First-principles data

* HfVSn4 (space group I4/mcm): r²SCAN Curie temperature T<sub>C</sub> 386 K, T<sub>MF</sub> 486 K, Weiss constant θ 486 K, spin-wave bandwidth 466 meV
* LiAc(CO<sub>3</sub>)<sub>2</sub> (space group C2/c, #15): r²SCAN single-crystal elastic constant C46 21.4 GPa
* bismuth pyrotitanate (space group Fd-3m, #227): r²SCAN calculated a<sub>V</sub> (lowest direct gap) 0.61 eV, bulk modulus under hydrostatic loading 190 GPa
* C<sub>15</sub>H<sub>16</sub>N<sub>4</sub>O (space group P-1, #2): r2SCAN+rVV10 ΔE<sub>f</sub> -0.1 eV atom⁻¹
* copper manganite (space group Imma, #74): r2SCAN+U shifted to the HSE06 gap refractive index n along [100] at λ = 589 nm 2.99, refractive index n along [010] at λ = 589 nm 2.86, refractive index n in the crystallographic c direction at λ = 589 nm 3.28
* Cd<sub>2</sub>PoSe (space group P-4m2, #115): r2SCAN+rVV10 ΔE<sub>f</sub> -0.5 eV atom⁻¹
* SrCdAsH (space group P6<sub>3</sub>mc, #186): r²SCAN ΔE<sub>f</sub> -0.8 eV atom⁻¹
* SrCuGe (space group I4<sub>1</sub>md, #109): r²SCAN plasma frequency 3.77 eV, root mean square (RMS) electron velocity on the Fermi surface 5.44 ×10⁵ m/s, λ × ρ<sub>0</sub> 19.4 ×10⁻¹⁶ Ω m², minimum plasma frequency 3.68 eV, maximum Drude plasma frequency 3.94 eV, figure of merit ρλ along the optimal transport axis 18.7 ×10⁻¹⁶ Ω m²
* Sr<sub>2</sub>Ca<sub>2</sub>Sb<sub>2</sub>O (space group I4/mmm, #139): r2SCAN+rVV10 mean atomic volume 27 Å^3/atom
* La<sub>6</sub>Ge<sub>2</sub>SiSe<sub>3</sub> (space group C2/m, #12): r2SCAN+rVV10 single-crystal elastic constant C11 139 GPa, single-crystal elastic constant C12 23.3 GPa, single-crystal elastic constant C13 24.4 GPa, single-crystal elastic constant C22 108 GPa, single-crystal elastic constant C23 58.2 GPa, single-crystal elastic constant C33 105 GPa
* LaInIrO<sub>6</sub> (space group P-31c, #163), Ir-193 Mossbauer data: r²SCAN iridium isomer shift referenced to metallic iridium 0.92 mm/s
* Zr<sub>3</sub>NiIr<sub>2</sub>Ga<sub>3</sub> (space group P-62m, #189): r²SCAN real part of the dielectric function at 633 nm 5.7, imaginary part of the dielectric constant at a wavelength of 633 nm 24
* Ca<sub>3</sub>Ir<sub>3</sub>Zn (space group Cmcm, #63): r²SCAN plasma frequency 2.95 eV, root mean square (RMS) electron velocity on the Fermi surface 3.96 ×10⁵ m/s, λ × ρ<sub>0</sub> 24.1 ×10⁻¹⁶ Ω m², minimum plasma frequency 2.87 eV, maximum Drude plasma frequency 3.09 eV, figure of merit ρλ along the optimal transport axis 19.3 ×10⁻¹⁶ Ω m²
* Ca<sub>2</sub>SnBi (space group P4/mmm, #123): r2SCAN+rVV10 mean Bader charge on calcium atoms 1.34 e, mean Bader charge on tin atoms -1.34 e, mean Bader charge on bismuth atoms -1.34 e
* Hf<sub>4</sub>RuRh<sub>3</sub> (space group P4/mmm, #123): r²SCAN CIELAB lightness L* 68, color coordinate a* 8, CIE b* 4, CIE 1976 a,b chroma 9
* NaAgSiF<sub>6</sub> (space group P312, #149): HSE06 calculated lowest direct bandgap 5.17 eV, calculated E<sub>g</sub> (with SOC) 4.99 eV, calculated minimum direct band gap with spin-orbit coupling 5.05 eV